Calculated properties

Task: estimate the SOGGA result for AgAu2Al (P63/mmc, #194).
Answer: DOS within ~0.2 eV of EF 0.331 states/eV per atom

Q: What does r2SCAN+rVV10+SOC give for LaAuAl (P-62m, #189)?
A: The cell volume per atom is 22.9 Å³/atom.

Q: What does r2SCAN give for InGa5Bi6 (P3m1, #156)?
A: The lowest Γ-point phonon frequency excluding acoustic modes (imaginary reported as negative) is 20.14 cm-1.

Task: estimate the Stillinger-Weber (force field) result for Hg3ZnSe3Te (Pm, #6).
Answer: Voigt–Reuss–Hill shear modulus 20.27 GPa, E_VRH 53.96 GPa, Poisson's ratio (Voigt–Reuss–Hill average) 0.331, polycrystalline longitudinal elastic wave velocity vl 3.249 km/s, transverse elastic wave velocity in the polycrystal 1.632 km/s and elastic Debye temperature θD 179.2 K

Q: What does PBEsol give for CaCd4Se4Te (Cm) (remark: doubtful: the cell and its end members may not have kept one structure)?
A: The enthalpy of mixing ΔH_mix from the I4/m end members Ca5Se4Te and Cd5Se4Te is 7.446 meV/atom.

Q: What does HSE06 give for Ca3SSe2 (P-3m1, #164) (on the lattice of Sr3SSe2)?
A: The calculated band gap is 3.40 eV.

Q: What does r2SCAN give for Pb2SnS2Te (P-3m1) (at 2 GPa)?
A: The (V − V0)/V0 is -3.540 %.

Task: estimate the PET-MAD-S 1.6 (machine-learned potential) result for Rb6OPo2 (P-3m1, #164).
Answer: cell volume per atom 38.5 Å³/atom

Task: estimate the PBEsol+D3(BJ) result for MgLiCuSnSe4 (I-4, #82).
Answer: harmonic average of the effective mass of holes over crystal directions 0.304 m_e and enthalpy of mixing ΔH_mix from the I-4 end members MgCu2SnSe4 and MgLi2SnSe4 6.434 meV/atom

Q: What does HSE06 give for AuCoP (F-43m, #216)?
A: The DOS within ~0.2 eV of EF is 0.357 states/eV per atom, the spin polarization near EF is -7.56 % and the maximum local spin moment is 1.900 Bohr magnetons.

Task: estimate the HISS+SOC result for BaZn2Sn3 (P6/mmm, #191).
Answer: calculated band gap 0.00 eV

Task: estimate the TM result for Ba2SnPbO6 (R3).
Answer: heat of formation -2.05 eV per atom